At the PBEsol+D3(BJ) level, Pb substituting for Tl in Sr2TlSbO6 (R-3) (1 in 4) (remark: doubtful: it includes the strain energy of another functional's geometry) shows a substitution energy of -0.36 eV.

At the vdW-DF2 level, Pb substituting for Nb in LiNbO2 (P63/mmc) (1 in 8) (remark: doubtful: it includes the strain energy of another functional's geometry) shows a substitution energy of 7.64 eV.

At the r2SCAN+D4 level, As substituting for S (site 1 of 5) in HgZn6S5Se2 (Cm) (1 in 15) (remark: doubtful: it includes the strain energy of another functional's geometry) shows a substitution energy of 2.59 eV.

At the PBEsol level, the point defect Cu_Hg in MgHgZnTe3 (Cm, No. 8) (1 in 6) shows a substitution energy of 0.75 eV.